{"formula": "Si_Ge-doped rutile-type GeO₂ (P42/mnm) at 6.25% Ge-site occupancy (2.2×10^21 cm^-3)", "case": "periodically repeated neutral dopants, lattice constants fixed at the undoped r2SCAN values", "xc": "r2SCAN meta-GGA", "remark": "not checked against measurements", "average linear lattice strain if the cell were allowed to relax [%]": -0.351, "Δc/c upon cell relaxation [%]": -0.439, "stress-free strain perpendicular to c [%]": -0.307, "(Δa/a)/N_dopant [Å^3]": -1.57, "theoretical bandgap shift caused solely by the dopants' lattice strain [eV]": 0.151}
{"formula": "surface-fluorinated monoclinic ZrO₂(1̄11) (F coverage: 18.0 atoms/nm²)", "case": "reaction Zr(tfac)3* + F* → Zr vacancy + ZrF(tfac)3(g) (tfac = trifluoroacetylacetonate) at a top Zr atom (originally bonded to 6 F; already out on the surface, 6.4 Å from its lattice site), surface: rebuilt, cell area: 1.33 nm²", "xc": "rev-vdW-DF2//r2SCAN+rVV10", "remark": "not checked against measurements; crowded by its periodic images; includes a rearrangement of the surface; the surface has many rebuilt forms, and lower ones may exist; the surface is metastable, as it has a lower form", "E_des(etch product) [eV]": 2.78}
{"formula": "MgF₂(110) slab", "case": "ligand transfer F* + SiHCl(CH3)2 → H* + SiFCl(CH3)2, which hands H to a top Mg atom (originally bonded to 5 F), periodic surface cell, 1.58 nm² in area", "xc": "RPBE//r2SCAN+rVV10", "remark": "not checked against measurements", "adsorption energy before reaction (negative if bound) [eV]": -0.12, "energy of the adsorbed products relative to the separated reactants, before desorption [eV]": 1.68}
{"formula": "Ni(dmap)2 + CH₃ → Ni(CH₃N(CH₃)CH₂C(CH₃)O)(dmap) + CH₄ (gas-phase abstraction)", "case": "dmap: 1-dimethylamino-2-propoxide", "xc": "ωB97X-D3(BJ)", "reaction entropy ΔSr (298 K, 1 bar) [J/(mol K)]": 37.4, "ZPE contribution to the enthalpy of reaction [kJ/mol]": -1.9}
{"formula": "bare (110) face of In₀.₅Ga₀.₅As", "case": "C atom (bonded to 2 C and N) of intact adsorbed aniline, θ = 0.69 nm⁻²", "xc": "HSE06 ΔSCF on r2SCAN+rVV10 geometries", "remark": "its lab check passed, but had no case like this; the alloy is an ordered stand-in; less sure, as electrons probably drifted into a level that the hole pulls down", "C 1s core ionization energy (relative to the vacuum level of the surface with no adsorbate, calibrated using one experimental peak) [eV]": 291.10}
{"formula": "gas-phase abstraction Ru(CH3)Cp(CO)2 + O → Ru(CH2)Cp(CO)2 + OH", "xc": "PBE0-D3(BJ)//ωB97X-D3(BJ)", "remark": "the same calculation in ωB97M-V missed its lab check on activation energies; one step's saddle wasn't found in DFT", "enthalpy of the activated complex at 298 K relative to the separated-reactant asymptote (triplet route, elementary step 1 of 2) [kJ/mol]": -22.8}
{"formula": "fluorine-modified monoclinic ZrO₂(1̄11) (formerly bare, O substituted by 2 F, 0.8 per nm²)", "case": "recoil ejection of ZrF from the surface, E_kick = 21.11 eV away from the surface along its normal, on ZrF as a whole incl. bridging ligands, single run, 5 Zr-O, 1 Zr-F and 1 F-Zr anchoring bonds, Zr 1.15 Å below the topmost atom, 1.33 nm² cell, 0 K, fragment tracked as kicked atoms with attached ligands, dissociated ones removed", "xc": "r2SCAN molecular dynamics", "remark": "may be off, as the trajectory didn't conserve energy well", "force pulling the departing fragment back at t = 8.81 fs [eV/Å]": 5.81, "force pulling the departing fragment back at t = 18.42 fs [eV/Å]": 7.20, "force pulling the departing fragment back at t = 29.01 fs [eV/Å]": 7.56, "force pulling the departing fragment back at t = 39.51 fs [eV/Å]": 7.89, "force pulling the departing fragment back at t = 55.5 fs [eV/Å]": 7.82, "force pulling the departing fragment back at t = 75.87 fs [eV/Å]": 0.83}
{"formula": "heavily La-doped ZnO (P6₃mc) at a doping level of 5.9×10²⁰ cm⁻³ (1.39% of Zn replaced)", "case": "periodically repeated neutral dopants, lattice constants fixed at the undoped r2SCAN values, no SOC", "xc": "LAK on r2SCAN geometries", "remark": "the same calculation in HSE06 missed its lab check", "theoretical Eg(charged) − Eg(neutral) for the undoped host with as many extra electrons in jellium [eV]": -0.004, "absorption-edge blueshift for the pristine host with as many added electrons and a uniform compensating background [eV]": 0.920, "optical mass m_opt with the donors replaced by host atoms and jellium at the same free-electron count [mₑ]": 0.398, "unscreened plasma energy Ep of the undoped host with an equal conduction-electron density on a uniform positive background [eV]": 1.43}
{"formula": "rutile GeO₂", "sg": "P4₂/mnm, No. 136", "case": "substitutional Pd impurity at the Ge site, charge -1, spin 1/2, about C2h symmetry, nucleus: O with 3 Ge at 1.84 to 1.90 Å, 4.4 Å from the atom with the most spin, mean of 2 alike", "xc": "r2SCAN on HSE06 geometries", "CQ(¹⁷O) [MHz]": 7.41, "local spin population from Voronoi analysis [electrons]": 0.013}
{"formula": "zinc-blende AlAs", "sg": "F4̄3m, No. 216", "case": "vacancy-Si pair (V_Al–Si_Al), Cs-symmetric defect, net charge 0", "xc": "HSE06 at r2SCAN's lattice", "remark": "the ground state's spin is unsure", "average distance between the defect Si and its 4 neighbouring As atoms in a supercell of 64 lattice sites sampled at a single k-point [Å]": 2.394}
{"formula": "indium gallium oxide (amorphous, 1 In per 2 Ga)", "case": "Ga atom (bonded to 5 O; 3.90 Å from the defect) at an O vacancy with two H 3.5 and 4.1 Å away (charge 0; as two H on metals; the missing O was bonded to 1 In and 2 Ga; the metals nearest to the vacant site are Ga at 2.0 Å, In at 2.0 Å, Ga at 2.3 Å, In at 3.0 Å and In at 3.5 Å)", "xc": "LAK on r2SCAN geometries", "remark": "such values missed their lab check; a learned potential made the glass", "⁷¹Ga quadrupolar coupling constant C_Q [MHz]": -17.4}
{"formula": "ZrC", "sg": "Fm3̄m, No. 225", "case": "fluorine trapped by the carbon vacancy, nearest neighbors of F: 6 Zr", "xc": "r2SCAN+rVV10 on rescaled r2SCAN geometries", "remark": "not checked against measurements", "binding energy Eb between the vacancy and the F interstitial (zero-point vibrations omitted, positive if binding is favourable) [eV]": 4.34, "energy released when the vacancy captures an interstitial F atom (positive if exothermic, with r²SCAN zero-point correction) [eV]": 4.35}
{"formula": "the reaction Si2H6* → SiH3SiH2* + H* on Si-terminated tetragonal MoSi2(112) precovered with 4.8 Cl per nm²", "case": "1.24 nm² cell", "xc": "RPBE//rev-vdW-DF2", "remark": "the surface itself rearranges; the layer rearranges into a higher form than its reference, and a lower one may exist; only an estimate, as no saddle converged", "ETS − E(separately adsorbed products) [eV]": 0.89, "change in apparent activation energy relative to the clean surface, both measured from the gas phase [eV]": 0.79}
{"formula": "alpha-Al₂O₃", "case": "substitutional Ru impurity at the Al site, charge 0, spin 1/2, about C3 symmetry, nucleus: Ru with 6 O at 2.00 to 2.03 Å, part of the defect and with the most spin", "xc": "HSE06 hybrid DFT", "remark": "transition-metal guests' couplings missed their lab check; the orbital term is left out, and may be large", "isotropic HFCC of ¹⁰¹Ru [MHz]": 75.4, "axial HFC constant b for Ru-101 (A_parallel = a + 2b) [MHz]": -34.4}
{"formula": "Si(001)/SiO₂/ZrO₂ stack", "case": "Si atom (bonded to 2 O at 1.63 to 1.64 Å and 2 Si at 2.32 to 2.36 Å; 5.8 Å from the defect's centre; 0.5 Å into the Si from the Si/SiO2 interface at the channel's upper face) at interstitial H (charge -1; 2.8 Å into the amorphous SiO2 from the Si/SiO2 interface at the channel's upper face) in a stack", "xc": "HSE06 hybrid DFT", "remark": "one small model of the interface; atoms move off their sites", "Si IAO charge (ground state) [e]": 1.07}
{"formula": "cubic Y₂O₃", "sg": "Ia3̄, No. 206", "case": "H-Ge pair (Hᵢ–Ge_Y), charge +2, C1 symmetry, local vibrational mode: the highest of 3 found about its light atoms, mainly a stretch of O-H", "xc": "r2SCAN meta-GGA", "remark": "rough, as the stretch pulls hard on its neighbours", "harmonic vibrational frequency [1/cm]": 3306, "harmonic wavenumber with deuterium substituted for the hydrogen atom of the defect [1/cm]": 2406, "¹⁸O-labelled mode wavenumber in the harmonic approximation (label replacing one ¹⁶O at 0.99 Å from the H of the defect) [1/cm]": 3295}
{"formula": "4H-SiC", "sg": "P63mc", "case": "C on Si's site next to a vacancy of Si, in its lowest form at each charge", "xc": "DD-r2SCAN", "remark": "the spin is unsure; not checked against measurements", "minimum eigenvalue of the elastic dipole tensor P(q = -2), electron chemical potential at the VBM (positive for a defect that expands the host) [eV]": -13.8, "P2 (principal elastic dipole components ordered P1 ≤ P2 ≤ P3, positive = expansive), q = -2, EF = E_VBM [eV]": -13.2, "elastic dipole tensor, max. principal value (q = -2, EF at VBM, > 0 for expansion) [eV]": 1.2}
{"formula": "a shorted capacitor of polar (Pca21) HfO2 (001) between W(110) electrodes", "case": "10 cation planes thick, bcc W strained to fit the film, abrupt single-domain model, polarization counted from cubic fluorite", "xc": "r2SCAN+rVV10", "remark": "not checked against measurements", "zero-field out-of-plane polarisation of the structure at the film centre, referenced to the cubic fluorite phase [μC/cm²]": 57.7, "electric flux density at the center of the film [μC/cm²]": 58.7, "out-of-plane strain ε33 at the film's midplane (reference: bulk at the same in-plane lattice) [%]": -0.1, "mean out-of-plane polar cation–anion off-centring in the bulk material [Å]": 0.29}
{"formula": "Al(CH3CH(CH2)CH3)3 adsorbed on Al/Sc-terminated Al3Sc(111) precovered with 5.4 I per nm²", "case": "2.03 nm² cell", "xc": "rev-vdW-DF2", "d_max(Al-C) within the adsorbate [Å]": 2.00, "largest C-C bond length inside the adsorbate [Å]": 1.54}
{"formula": "ZnTe (F-43m) with Al on 3.12% of the Zn sites (5.6×10²⁰ cm⁻³)", "case": "periodic array of neutral dopants, at the undoped r2SCAN+rVV10 lattice, no spin-orbit coupling", "xc": "TASK on r2SCAN geometries", "remark": "the same calculation in HSE06 missed its lab check; the sampled k-points may miss some valleys", "Fermi level position above the VBM [eV]": 3.077, "increase in the optical gap ΔEg,opt [eV]": 0.492, "electron conductivity effective mass [mₑ]": 0.275, "bare plasma energy [eV]": 1.67}
{"formula": "Mo(acac)3* → Mo(CH₃C(O)CC(CH₃)O)(acac)2* + H* on Al-modified Mo(110) (Al coverage 14.3 nm⁻²)", "case": "1.75 nm² cell, acac: acetylacetonate", "xc": "r2SCAN+rVV10//rev-vdW-DF2", "remark": "the same calculation in rev-vdW-DF2 missed its lab check on clean surfaces' barriers; the clean surface was searched harder than the layer; it binds differently on the clean surface", "change in apparent activation energy relative to the clean surface, both measured from the gas phase [eV]": 5.27}
{"formula": "indium zinc oxide (amorphous, 1 In per 3 Zn)", "case": "O atom (bonded to 2 In and 2 Zn; 2.60 Å from the defect) at an O vacancy holding one H (charge -1; as H on metal; the missing O was bonded to 2 In and 1 Zn; nearest metals Zn at 1.9 Å, In at 2.1 Å, In at 2.2 Å, Zn at 2.6 Å and Zn at 2.9 Å)", "xc": "LAK on r2SCAN geometries", "remark": "such values missed their lab check; a learned potential made the glass; it may ionize in a larger cell; metals trap two of the electrons, and in HSE06 such forms are almost never as stable as charge +1", "¹⁷O quadrupole coupling constant (C_Q) [MHz]": 1.52}
{"formula": "O_3≡Si• defect near the SiO₂/Si(001) interface (model 3)", "case": "3.6 Å into the amorphous SiO2 from interface 2, total charge 0, reaction: Si-H + HCl → Si-Cl + H2", "xc": "r2SCAN meta-GGA", "remark": "one path at one site in one model; only H's modes are counted; not checked against measurements", "zero-point energy correction to the forward activation energy, with hydrogen [eV]": -0.077, "zero-point energy correction to the forward activation energy, with deuterium [eV]": -0.054, "zero-point contribution to the barrier of the back reaction with hydrogen [eV]": -0.012, "change in reverse barrier height due to zero-point energy, D case [eV]": -0.009, "ΔE_ZPE (reaction, H) [eV]": -0.064, "reaction ZPE change, products minus reactants, with D [eV]": -0.046}
{"formula": "indium gallium oxide (amorphous, 3 In per 1 Ga)", "case": "O atom (bonded to 2 In and 1 Ga; to 3 In and 1 Ga without the defect; 2.70 Å from the defect) at an O vacancy (charge +2; the missing O was bonded to 2 In and 1 Ga; nearest metals Ga at 2.1 Å, In at 2.5 Å, In at 2.7 Å, In at 3.1 Å and In at 3.2 Å)", "xc": "LAK on r2SCAN geometries", "remark": "such values missed their lab check; a learned potential made the glass; the sign means little, as η is near 1", "¹⁷O quadrupole coupling constant (C_Q) [MHz]": 4.71}